{"formula": "MgIn2O4", "sg": "P4_122", "xc": "DFT-HSE06", "theoretical E_g^dir [eV]": 3.07, "theoretical E_g^SOC [eV]": 3.05}
{"formula": "K2ThCl8", "sg": "C2/m", "xc": "DFT-HSE06", "theoretical E_g^dir [eV]": 4.42, "theoretical E_g^SOC [eV]": 4.42, "theoretical lowest direct bandgap including spin-orbit interaction [eV]": 4.42}